| crystal | symmetry | method | remark | result |
|---|---|---|---|---|
| AgAsO₂ | C2 | DFT-r2SCAN | signs depend on the cell's orientation | Pockels tensor component r12 0.86 pm/V; Pockels tensor component r52 -0.61 pm/V; Pockels tensor component r43 -0.60 pm/V; Pockels tensor component r22 -0.55 pm/V; Pockels tensor component r61 0.33 pm/V; Pockels tensor component r63 -0.27 pm/V |
| Ca₄Al₆CrO₁₆ | I4̄ | DFT-r2SCAN | signs depend on the cell's orientation | Pockels tensor component r41 1.03 pm/V; Pockels tensor component r63 0.64 pm/V; Pockels tensor component r51 -0.41 pm/V; Pockels tensor component r13 -0.37 pm/V |
| BaGeB2S6 | P1 | DFT-r2SCAN | signs depend on the cell's orientation | Pockels tensor component r22 -3.43 pm/V; Pockels tensor component r31 2.25 pm/V; Pockels tensor component r53 2.18 pm/V; Pockels tensor component r11 -2.11 pm/V; Pockels tensor component r12 1.62 pm/V; Pockels tensor component r61 1.57 pm/V |
| NbN2F5 | Imm2 | r2SCAN and r2SCAN+rVV10 | signs depend on the cell's orientation | Pockels tensor component r23 2.33 pm/V; Pockels tensor component r13 1.55 pm/V; Pockels tensor component r33 1.23 pm/V; Pockels tensor component r42 0.58 pm/V; Pockels tensor component r51 0.00 pm/V |
| In2SeS | P3m1 | r2SCAN and r2SCAN+rVV10 | signs depend on the cell's orientation | Pockels tensor component r33 -12.7 pm/V; Pockels tensor component r51 -2.43 pm/V; Pockels tensor component r22 -1.48 pm/V; Pockels tensor component r13 1.05 pm/V |
| Pb₃ZrTi₂O₉ | Pmm2 | DFT-r2SCAN | signs depend on the cell's orientation | Pockels tensor component r51 -34.9 pm/V; Pockels tensor component r42 -21.4 pm/V; Pockels tensor component r13 -7.27 pm/V; Pockels tensor component r23 -7.12 pm/V; Pockels tensor component r33 -3.56 pm/V |
| InNb₃(PO₄)₆ | R3 | DFT-r2SCAN | signs depend on the cell's orientation | Pockels tensor component r33 2.33 pm/V; Pockels tensor component r11 1.33 pm/V; Pockels tensor component r22 -0.78 pm/V; Pockels tensor component r13 -0.64 pm/V; Pockels tensor component r41 -0.14 pm/V; Pockels tensor component r51 -0.10 pm/V |
| C₅H₄MgN₂O₅ | P2₁ | r2SCAN and r2SCAN+rVV10 | signs depend on the cell's orientation | Pockels tensor component r12 -0.22 pm/V; Pockels tensor component r61 -0.15 pm/V |
| CdGaAsS | R3m | DFT-r2SCAN | signs depend on the cell's orientation | Pockels tensor component r33 3.04 pm/V; Pockels tensor component r22 -1.58 pm/V; Pockels tensor component r51 -1.44 pm/V; Pockels tensor component r13 -1.24 pm/V |
| BaTiTeO6 | P312 | DFT-r2SCAN | signs depend on the cell's orientation | Pockels tensor component r22 -4.13 pm/V; Pockels tensor component r41 0.81 pm/V |